Calculated properties

Within PBEsol on HSE06 geometries, Li on Mg's site next to a vacancy of O in MgO (space group Fm-3m) (charge 0, spin 1/2, about C4v symmetry, nucleus: Mg with 5 O at 2.04 to 2.12 Å, 3.12 Å from the atom with the most spin, mean of 4 alike) is found to have a ²⁵Mg NQCC of 6.41 MHz and a Voronoi spin population of the atom of 0.125 electrons.